First-principles data

Crystal & System & Theory & Result \\
\hline
the reactant complex of the gas-phase protolysis Al(CH3)3 + CH3C(O)OH → Al(CH3C(O)O)(CH3)2 + CH4 & singlet & ωB97X-D3(BJ) & H-C bond distance (bond that forms during the reaction) 1.93 Å; H-C Mayer bond order (bond formed by the reaction) 0.14 \\
reactant complex of the gas-phase protolysis Rh(C2H4)2Cp + CH3C(O)OH → Rh(CH3C(O)O)(C2H4)2 + CpH & singlet spin state & ωB97X-D3(BJ) & H-C bond distance (bond that forms during the reaction) 2.69 Å; H-C Mayer bond order (bond formed by the reaction) 0.00 \\
transition state of the gas-phase reaction CoCp2 + C6H5OH → Co(OC6H5)Cp + CpH & quartet path; second reactant: a molecular model of a phenolic hydroxyl; surface modeled: an oxidised carbon mask, or a resist & ωB97X-D3(BJ) & distance between the H and C atoms of the bond being made 1.32 Å; H–C Mayer bond order (forming bond) 0.54 \\
product complex of the gas-phase protolysis Ni(EtCp)2 + CH3OH → Ni(CH3O)(EtCp) + EtCpH & triplet; EtCpH: 1-ethylcyclopentadiene & ωB97X-D3(BJ) & H-C bond distance (bond that forms during the reaction) 1.10 Å; H-C Mayer bond order (bond formed by the reaction) 0.91 \\
the reactant complex of the gas-phase protolysis Ir(cod)Cp + HCOOH → Ir(HCOO)(cod) + CpH & singlet; cod: 1,5-cyclooctadiene & ωB97X-D3(BJ) & H-C bond distance (bond that forms during the reaction) 2.65 Å; H-C Mayer bond order (bond formed by the reaction) 0.03 \\